Calculated properties

* a-InGaZnO (In:Ga:Zn = 3:1:2), Zn atom (bonded to 4 O at 1.87 to 2.04 Å), defect-free, quenched sample 5: LAK on r2SCAN geometries (remark: such values missed their lab check; a learned potential made the glass) quadrupole coupling C_Q of ⁶⁷Zn 24.4 MHz
* Mo in Im-3m, Co solute atom at the (110) surface, unreconstructed, with the step along [1-11], on the vicinal (5 4 -1) surface with terraces 11.5 Å wide, one Co per 8.1 Å of step, with Co in place of a top-layer Mo atom at the step's foot: PBEsol magnetic moment of Co 1.2 μB
* the reaction Ir(EtCp)(cod)(g) + 3/2 Al(CH3)2Cl(g) → IrAl(s) + 1/2 AlCl3(g) + cyclo[C(CCH2)CHCHCHCH](g) + 4 C2H4(g) + 1/4 C2H2(g) + 5/2 CH3(g), cod: 1,5-cyclooctadiene: r2SCAN+rVV10//rev-vdW-DF2 (remark: this method missed its lab check, putting depositions too far uphill) electronic reaction energy 7.76 eV, reaction free energy with each gas at 1 bar (200 °C) 2.67 eV, reaction free energy with each gas at 1 bar (300 °C) 1.74 eV, reaction free energy with each gas at 1 bar (400 °C) 0.82 eV
* InGaZnO4 in P2/m, Au_Ga, Ga and Zn ordered in rows, charge 0: r²SCAN Bader charge of In (mean over 2 atoms 3.6 Å from the defect's centre) 1.94 e, Bader charge of Zn (one atom 3.7 Å from the defect's centre) 1.32 e, Bader charge of O (one atom 4.2 Å from the defect's centre) -1.31 e, Bader charge of O (one atom 4.3 Å from the defect's centre) -1.31 e
* amorphous gallium zinc oxide with an atomic Ga:Zn ratio of 5:1, O atom (bonded to 3 Ga; 2.70 Å from the defect) at an O vacancy holding one H (charge +1; as H on metal; the missing O was bonded to 3 Ga; nearest metals Ga at 1.8 Å, Ga at 2.0 Å, Ga at 2.0 Å, Zn at 3.2 Å and Ga at 3.4 Å): LAK on r2SCAN geometries (remark: such values missed their lab check; a learned potential made the glass; includes a lasting rearrangement of the glass) quadrupole coupling C_Q of ¹⁷O 6.25 MHz
* OH-terminated amorphous SiO2 (4.1 OH nm⁻²), C atom (in C2H7NSi; bonded to 3 H and N; one of 2 alike) of the adsorbed product of the step O-H* + O-SiH(NMe2)2* → (O)2SiH(NMe2)* + HNMe2 (earlier: SiH(NMe2)3 binds at O-H and loses NMe2 as HNMe2), coverage 0.69 per nm²: HSE06 ΔSCF on r2SCAN+rVV10 geometries (remark: its lab check passed, but had no case like this; one small patch, and a learned potential made the glass; the surface is metastable, as it has a lower form; the product may have lower forms) core-level C 1s binding energy (from the vacuum level of the adsorbate-free surface, calibrated to one measured line) 291.46 eV
* one H atom captured in an O vacancy in a-InGaZnO_x (In:Ga:Zn = 1:3:6): HISS (remark: a learned potential made the glass; not checked against measurements; some of its traps are shallow in r2SCAN, and may ionise in a larger cell) standard deviation over sites of the transition level (+1/-1) 0.22 eV, standard deviation over sites of the transition level (+1/-1, after any downhill hop at each charge) 0.19 eV
* the gas-phase dissociation IrF(CO)2 → Ir(CO)2 + F: B2GP-PLYP-D3(BJ)//ωB97X-D3(BJ) (remark: not checked against measurements) bond dissociation energy at 0 K 4.73 eV